Computed values

1. monoclinic HfO2 (P21/c, #14), Mo in an interstitial position, total spin moment of 0 μB in the +6 charge state and 1 μB in the +5 charge state: HISS (remark: an unsure charge correction; such values missed their lab check) photoluminescence linewidth at 0 K for recombination of a conduction-band electron with the defect in charge state +6 0.53 eV